Formula  Symmetry  Case  Functional  Remark  Result
Sn2S3Se  P3m1  -1.2% biaxial strain in the (0001) plane  PBE+D3(BJ)  -  hole mass (harmonic mean over directions) 0.499 m_e; energy relative to the unstrained cell 3.144 meV/atom; mean in-plane stress, positive in tension -1.782 GPa
MgLaScO4  I4mm  -  DFT (PBE)  doubtful  hole mass (harmonic mean over directions) 2.574 m_e
KTcO4  I4_1/a, no. 88  at p = 3 GPa  mBJ  -  hole mass (harmonic mean over directions) 4.746 m_e
Ge4SSe3  Pm, no. 6  +2.4% (001) biaxial strain  DFT-LDA  -  hole mass (harmonic mean over directions) 0.532 m_e